DFT results

- gaseous GaFBr, name: bromofluorogallium: ωB97M-V//ωB97X-D3(BJ) Ga 4s share of the extra electron's orbital in the relaxed anion 41 %, Br 4p share of the extra electron's orbital in the relaxed anion 34 %, Ga 4p share of the extra electron's orbital in the relaxed anion 13 %, F 2p share of the extra electron's orbital in the relaxed anion 8 %, share of the extra electron's orbital in the relaxed anion that lies outside the free atoms' occupied shells 4 %, root-mean-square radius of the extra electron's orbital in the relaxed anion 2.1 Å
- gaseous GaCl2(OPh), name: dichloro(phenoxo)gallium: ωB97M-V//ωB97X-D3(BJ) Ga 4s share of the extra electron's orbital in the relaxed anion 36 %, Ga 4p share of the extra electron's orbital in the relaxed anion 27 %, Cl 3p share of the extra electron's orbital in the relaxed anion 25 %, share of the extra electron's orbital in the relaxed anion that lies outside the free atoms' occupied shells 7 %, root-mean-square radius of the extra electron's orbital in the relaxed anion 1.9 Å
- gaseous GaMeI, name: iodo(methyl)gallium: ωB97M-V//ωB97X-D3(BJ) Ga 4s share of the extra electron's orbital in the relaxed anion 31 %, Ga 4p share of the extra electron's orbital in the relaxed anion 25 %, C 2p share of the extra electron's orbital in the relaxed anion 19 %, I 5p share of the extra electron's orbital in the relaxed anion 14 %, share of the extra electron's orbital in the relaxed anion that lies outside the free atoms' occupied shells 5 %, root-mean-square radius of the extra electron's orbital in the relaxed anion 2.2 Å
- gaseous GaOF, name: fluorooxogallium: ωB97M-V//ωB97X-D3(BJ) Ga 4s share of the extra electron's orbital in the relaxed anion 42 %, O 2p share of the extra electron's orbital in the relaxed anion 24 %, Ga 4p share of the extra electron's orbital in the relaxed anion 16 %, F 2p share of the extra electron's orbital in the relaxed anion 8 %, share of the extra electron's orbital in the relaxed anion that lies outside the free atoms' occupied shells 9 %, root-mean-square radius of the extra electron's orbital in the relaxed anion 1.9 Å
- gaseous Ga(CF3)2, name: bis(trifluoromethyl)gallium: ωB97M-V//ωB97X-D3(BJ) Ga 4s share of the extra electron's orbital in the relaxed anion 36 %, Ga 4p share of the extra electron's orbital in the relaxed anion 35 %, C 2p share of the extra electron's orbital in the relaxed anion 9 %, F 2p share of the extra electron's orbital in the relaxed anion 9 %, C 2s share of the extra electron's orbital in the relaxed anion 7 %, share of the extra electron's orbital in the relaxed anion that lies outside the free atoms' occupied shells 5 %
- gaseous GaF2(NH2), name: amidodifluorogallium: ωB97M-V//ωB97X-D3(BJ) Ga 4s share of the extra electron's orbital in the relaxed anion 37 %, Ga 4p share of the extra electron's orbital in the relaxed anion 23 %, N 2p share of the extra electron's orbital in the relaxed anion 16 %, F 2p share of the extra electron's orbital in the relaxed anion 11 %, share of the extra electron's orbital in the relaxed anion that lies outside the free atoms' occupied shells 11 %, root-mean-square radius of the extra electron's orbital in the relaxed anion 2.0 Å
- gaseous GaCl(OMe), name: chloro(methoxo)gallium: ωB97M-V//ωB97X-D3(BJ) Ga 4s share of the extra electron's orbital in the relaxed anion 45 %, Ga 4p share of the extra electron's orbital in the relaxed anion 19 %, Cl 3p share of the extra electron's orbital in the relaxed anion 19 %, O 2p share of the extra electron's orbital in the relaxed anion 8 %, root-mean-square radius of the extra electron's orbital in the relaxed anion 2.0 Å
- gaseous GaCl2(NSi2H6), name: dichloro(disilylamido)gallium: ωB97M-V//ωB97X-D3(BJ) Ga 4s share of the extra electron's orbital in the relaxed anion 33 %, Ga 4p share of the extra electron's orbital in the relaxed anion 26 %, Cl 3p share of the extra electron's orbital in the relaxed anion 22 %, N 2p share of the extra electron's orbital in the relaxed anion 7 %, share of the extra electron's orbital in the relaxed anion that lies outside the free atoms' occupied shells 6 %, root-mean-square radius of the extra electron's orbital in the relaxed anion 2.0 Å